silicon dangling bond with two O back-bonds and one Si back-bond near the SiO2/Si(111) interface, 1.4 Å into the amorphous SiO2 from interface 1, total charge 0, reaction: Si• + HCl → Si-Cl + H by r2SCAN+rVV10 (remark: one path at one site in one model; the released atom ends up bonded, not free; not checked against measurements) → final-state energy, EFS, with the bare neutral dangling bond and HCl in the gas phase as the energy zero -1.28 eV